Computed values

Crystal & Space group & Method & Largest single-site spin moment (m_max) [μB] \\
\hline
CoLi4O3 & #9 & PBE+U & 2.570 \\